We ran DFT-PBEsol on neutral tin on the gallium site (4-fold site) in Ca2Au4Ga3Sn (space group P-4m2) (30-atom host supercell) (remark: doubtful: it relaxed to a cell whose proportions differ from the given one's by over 8%) and found that its density of states within about 0.4 eV of the Fermi level is 0.405 states/eV per atom.

When LaNiGe (space group P63/mmc) is calculated with OFR2, the density of states within about 0.4 eV of the Fermi level is 0.919 states/eV per atom.

When Zn substituting for Cu in Cu2GeS3 (space group Imm2) (1 in 10) is calculated with DFT-PBEsol, the density of states within about 0.4 eV of the Fermi level is 0.135 states/eV per atom.

We ran DFT-PBEsol on In4Se3S2 (space group C2/m) and found that its density of states within about 0.4 eV of the Fermi level is 0.239 states/eV per atom, its shear modulus (Hill average) is 25.00 GPa, its Young's modulus (Hill average) is 63.70 GPa and its Poisson's ratio (Hill average) is 0.274.

When PuRuB4 (space group Cmmm) is calculated with r2SCAN-L (remark: not the ground state), the density of states within about 0.4 eV of the Fermi level is 0.506 states/eV per atom, the spin polarisation near the Fermi level is 51.48 % and the largest spin moment on one atom is 4.523 μB.

When a neutral nitrogen monovacancy (site 1 of 4) in GaAl2N2As (space group P3m1) (48-atom host supercell) is calculated with DFT (r2SCAN), the density of states within about 0.4 eV of the Fermi level is 0.128 states/eV per atom.

When vanadium on the titanium site in δ′-Ti2N (25% V doping) is calculated with hybrid DFT (HSE06), the density of states within about 0.4 eV of the Fermi level is 0.348 states/eV per atom.

When a neutral antimony monovacancy (site 3 of 3) in Sr2CaPd3Sb4 (space group P-4m2) (30-atom host supercell) is calculated with r2SCAN+SOC, the density of states within about 0.4 eV of the Fermi level is 0.406 states/eV per atom.